PBEsol run on YCoSi2 (space group Cmcm) (remark: not checked against measurements) finished: ħ²ω_p² (Drude, E ∥ a) = 24.3 eV², bb component of the squared intraband plasma frequency, (ħω_p,bb)² = 7.85 eV², square of the intraband plasma energy along the c axis = 32.4 eV²